| crystal | symmetry | theory | energy of mixing from HfO2 and ZrO2 in the P42/nmc structure [meV/atom] |
|---|---|---|---|
| tetragonal ordered Hf0.75Zr0.25O2 | I-42m, No. 121 | PET-MAD-S 1.6 (machine-learned potential) | -0.416 |
| HfZrO4 | I41/a | TM | 0.960 |